r2SCAN+rVV10 predicts that a full inhibitor layer of butylphosphonic acid (bound by BuPO3H2 → PC4H10O3* + ½ H2) on clean W(110) (1.48 nm² slab cell, inhibitor loading 5.4 molecules/nm²) (remark: its electronic state is in doubt; some protons have moved) has a mean length of the O-W bonds to the surface of 2.17 Å, a mean Bader charge of a molecule's largest adsorbed fragment of -0.71 e and a change in the cell's dipole moment from the uninhibited surface (positive if its positive end points outward) of 2.18 e Å.